Within r2SCAN+rVV10, the cadmium mercury telluride CdHgTe2 (space group P4/mmm, no. 123) is found to have an elastic constant C13 of 36.24 GPa, an elastic constant C33 of 96.71 GPa, an elastic constant C44 of 18.29 GPa, a Poisson's ratio (Hill average) of 0.323, a longitudinal speed of sound in a polycrystal of 3.222 km/s and a transverse speed of sound in a polycrystal of 1.648 km/s.

HgMg3S3Se (space group P3m1, no. 156) (on the lattice of HgCd3S3Se) was studied in PBE, where its elastic constant C13 equals 17.64 GPa, its elastic constant C33 equals 66.57 GPa, its elastic constant C44 equals 16.35 GPa, its Poisson's ratio (Hill average) equals 0.269, its longitudinal speed of sound in a polycrystal equals 4.151 km/s and its transverse speed of sound in a polycrystal equals 2.334 km/s.